DFT results

crystal  space group  system  functional  result  measured
LiNi₂CrO₄  P1̄, No. 2  transition: Curie  PBE force theorem  Curie-Weiss temperature by the force theorem -180 K  -
La₂NiCoO₆  R3̄, No. 148  transition: Curie  PBE force theorem  Curie-Weiss temperature by the force theorem 269 K  -
CsMnCl₄  P4/mbm, No. 127  transition: Néel  PBE force theorem  Curie-Weiss temperature by the force theorem 309 K; magnon bandwidth by the force theorem 90 meV  -
Rb₂MnBr₅  P4/mmm, No. 123  transition: Néel  PBE force theorem  Curie-Weiss temperature by the force theorem -370 K; magnon bandwidth by the force theorem 51 meV; magnon speed by the force theorem 40.4 km/s  -
L12 Fe3Pt  Pm-3m  transition: Curie  PBE force theorem  Curie-Weiss temperature by the force theorem 972 K; magnon bandwidth by the force theorem 266 meV; spin-wave stiffness by the force theorem 229 meV Å²  -
KPdCrF₆  R3̄m, No. 166  transition: Néel  PBE force theorem  Curie-Weiss temperature by the force theorem -156 K; magnon bandwidth by the force theorem 464 meV; magnon speed by the force theorem 35.4 km/s  -
FeBrF₂  P4/nmm, No. 129  transition: Néel  PBE force theorem  Curie-Weiss temperature by the force theorem -1020 K; magnon bandwidth by the force theorem 121 meV; magnon speed by the force theorem 48.4 km/s  -
CuMn₂Se₄  Fd3̄m, No. 227  transition: Curie  PBE force theorem  Curie-Weiss temperature by the force theorem 226 K; magnon bandwidth by the force theorem 45 meV; spin-wave stiffness by the force theorem 335 meV Å²  -
Mn3Ni2Ga  Pmmm  transition: Curie  PBE force theorem  Curie-Weiss temperature by the force theorem 291 K  -
zinc-blende CoO  -  transition: Néel  PBE force theorem  Curie-Weiss temperature by the force theorem -592 K; magnon bandwidth by the force theorem 131 meV; magnon speed by the force theorem 40.9 km/s  CoO (MgO type, Fm-3m): Curie-Weiss temperature = -330 K
CrNbO₄  I4₁md, No. 109  transition: Néel  PBE force theorem  Curie-Weiss temperature by the force theorem -41 K  -
LiVF3  R3c  transition: Curie  PBE force theorem  Curie-Weiss temperature by the force theorem 17 K; magnon bandwidth by the force theorem 7 meV; spin-wave stiffness by the force theorem 5 meV Å²  -